DFT results

r²SCAN+D3(BJ)-ATM run on Ba2O2Te (C2/m) finished: mh* (harmonic average over directions) = 0.652 m₀
v2-sregTM run on Bi₂S₂Se (R3m) finished: conduction-band effective mass = 0.21 m₀